Simulation summary

Within optB88-vdW, Y4IrSe3 (space group Cmmm) is found to have a calculated band-gap energy of 0.00 eV.
Within EAM (force field), CoAg2Cu2 (space group I4/mmm) is found to have a lowest q = 0 optical phonon frequency ν_opt (minus sign if imaginary) of 81.72 cm⁻¹.